{"compound": "CuNbMo14", "space_group": "#65", "system": "external pressure of 6 GPa", "method": "PBEsol", "density of states within about 0.4 eV of the Fermi energy [states/eV per atom]": 0.674}
{"compound": "Ru4Co2NiAl7", "space_group": "#12", "method": "HSE06", "density of states within about 0.4 eV of the Fermi energy [states/eV per atom]": 0.215}
{"compound": "IrSnTe4", "space_group": "#5", "method": "HISS", "density of states within about 0.4 eV of the Fermi energy [states/eV per atom]": 0.324}
{"compound": "NiSeS", "space_group": "#198", "method": "SCAN", "density of states within about 0.4 eV of the Fermi energy [states/eV per atom]": 0.685}
{"compound": "ZnNiO2", "space_group": "#160", "system": "spiral magnetic structure, 90° turn angle", "method": "PBEsol", "density of states within about 0.4 eV of the Fermi energy [states/eV per atom]": 0.718, "highest spin moment of any atom [μB]": 1.244}
{"compound": "Hg2Mn6S7Se", "space_group": "#156", "method": "PBEsol", "remark": "not the ground state", "density of states within about 0.4 eV of the Fermi energy [states/eV per atom]": 0.347, "spin polarization P close to the Fermi level [%]": -54.79, "highest spin moment of any atom [μB]": 4.320}
{"compound": "Si9C7", "space_group": "#156", "system": "external pressure of 2 GPa", "method": "r2SCAN+rVV10", "density of states within about 0.4 eV of the Fermi energy [states/eV per atom]": 0.188}
{"compound": "Sc4GeTe3", "space_group": "#65", "system": "Cmmm ordered phase", "method": "PBEsol", "density of states within about 0.4 eV of the Fermi energy [states/eV per atom]": 0.477}
{"compound": "HfZr2NbS8", "space_group": "#21", "method": "MS1", "density of states within about 0.4 eV of the Fermi energy [states/eV per atom]": 0.467}
{"compound": "Ta3Nb4Co6", "space_group": "R-3m", "system": "+1.5% biaxial strain in the (0001) plane, other dimensions held", "method": "r2SCAN", "density of states within about 0.4 eV of the Fermi energy [states/eV per atom]": 1.000, "total energy per atom referenced to zero strain [meV/atom]": 9.555, "direction-averaged in-plane stress σip (positive for tension) [GPa]": 7.422}
{"compound": "NbMo2O8", "space_group": "#164", "method": "SCAN", "density of states within about 0.4 eV of the Fermi energy [states/eV per atom]": 0.281}
{"compound": "Cs2FeF6", "space_group": "P-3m1", "system": "spins ferromagnetic", "method": "LDA", "density of states within about 0.4 eV of the Fermi energy [states/eV per atom]": 0.524, "spin polarization P close to the Fermi level [%]": -77.65, "highest spin moment of any atom [μB]": 1.752}
{"compound": "Ba2Ir3O8", "space_group": "C2/m", "system": "-1.2% biaxial strain in the (001) plane", "method": "r2SCAN", "remark": "doubtful: the average over energy may be far from the value at the Fermi level itself, and can even change the other way", "density of states within about 0.4 eV of the Fermi energy [states/eV per atom]": 0.455}
{"compound": "rutile vanadium dioxide", "method": "r2SCAN+D3(BJ)", "density of states within about 0.4 eV of the Fermi energy [states/eV per atom]": 0.459, "spin polarization P close to the Fermi level [%]": 99.53, "highest spin moment of any atom [μB]": 0.955}
{"compound": "SrCuBr4", "space_group": "I4/mcm", "method": "LDA", "density of states within about 0.4 eV of the Fermi energy [states/eV per atom]": 0.521, "highest spin moment of any atom [μB]": 0.000}
{"compound": "Fe5B2Si", "space_group": "#140", "system": "uniaxial strain ∥ [100]: +2.4%", "method": "r2SCAN", "density of states within about 0.4 eV of the Fermi energy [states/eV per atom]": 0.540, "spin polarization P close to the Fermi level [%]": -42.92, "highest spin moment of any atom [μB]": 2.598, "total energy per atom referenced to zero strain [meV/atom]": 4.500, "uniaxial stress σ (positive in tension) [GPa]": 5.965}
{"compound": "BaAu2VSe4", "space_group": "I222", "system": "spins alternating (110) planes", "method": "r2SCAN", "density of states within about 0.4 eV of the Fermi energy [states/eV per atom]": 0.255, "highest spin moment of any atom [μB]": 1.203}
{"compound": "Cu3AsTe4", "space_group": "#31", "system": "(001)-plane biaxial strain: +1.5%", "method": "HSE06", "density of states within about 0.4 eV of the Fermi energy [states/eV per atom]": 0.227}
{"compound": "Pt2NiZn", "space_group": "#47", "system": "non-spin-polarized", "method": "PBEsol", "density of states within about 0.4 eV of the Fermi energy [states/eV per atom]": 1.287, "total energy minus that of the run with ferromagnetic starting moments [meV per Ni atom]": 30.49}
{"compound": "TaNb2Mo2W6", "space_group": "#8", "system": "(100)-plane biaxial strain: -3%", "method": "HSE06", "density of states within about 0.4 eV of the Fermi energy [states/eV per atom]": 0.352, "total energy per atom referenced to zero strain [meV/atom]": 48.66, "direction-averaged in-plane stress σip (positive for tension) [GPa]": -16.15}
{"compound": "HfPdAgAl", "space_group": "#131", "method": "PBEsol", "density of states within about 0.4 eV of the Fermi energy [states/eV per atom]": 0.401}
{"compound": "Ge5Si4C3", "space_group": "Pm", "system": "+3.6% shear strain between [001] and [010]", "method": "MS2", "density of states within about 0.4 eV of the Fermi energy [states/eV per atom]": 0.063}
{"compound": "Sc3Hf2NbIr6", "space_group": "Cmmm", "method": "BEEF-vdW", "density of states within about 0.4 eV of the Fermi energy [states/eV per atom]": 0.701}
{"compound": "TaNbW6", "space_group": "Cmmm", "method": "PBEsol", "remark": "doubtful: it relaxed to a cell whose proportions differ from the given one's by over 8%", "density of states within about 0.4 eV of the Fermi energy [states/eV per atom]": 0.402, "energy difference ΔE with respect to the P4/mmm ordered configuration [meV/atom]": -0.032}